r2SCAN predicts that an ordered alloy with Cr on 1 of 16 Mo sites in Mo in Im-3m, no. 229 (Mo<sub>15</sub>Cr (Pm-3m), neutral cell, [100] uniaxial tension with lateral and shear stresses relaxed) (remark: run without spin, though a magnetic state lies lower at the highest stress) has a length of the most stretched Mo–Mo bond at 11.2% tensile strain of 3.562 Å, a length of the most stretched Mo–Mo bond at 12.5% tensile strain of 3.626 Å, a length of the most stretched Mo–Mo bond at 13.8% tensile strain of 3.688 Å and a length of the most stretched Mo–Mo bond at 15% tensile strain of 3.762 Å.